DFT results

[r²SCAN+rVV10] (101)-oriented α-cristobalite SiO2 with 4.9 single surface silanol groups per square nanometer, etch step (*O)3Si(OCH3) + HCl(g) → (*O)2SiCl(OCH3) + *OH (HCl breaking the Si-O back bond), 1.63 nm² slab model (remark: charges from the smooth valence density): total Bader charge of the gas-derived atoms at the transition state = -0.07 e, net Bader charge on the atoms originating from the gas, with the products adsorbed = -0.06 e